Calculated properties

[DFT-LDA] Ga4Al4Te3SeS4 (space group P3m1) (remark: doubtful: it includes the strain energy of another functional's geometry): energy of mixing from GaAlTeS and GaAlSeS in the P3m1 structure = 1.721 meV/atom
[MS-PBEl] ordered Ga0.5Al0.5Te0.25Se0.25S0.5 (space group Pm) (remark: doubtful: it includes the strain energy of another functional's geometry): energy of mixing from GaAlTeS and GaAlSeS in the P3m1 structure = 0.936 meV/atom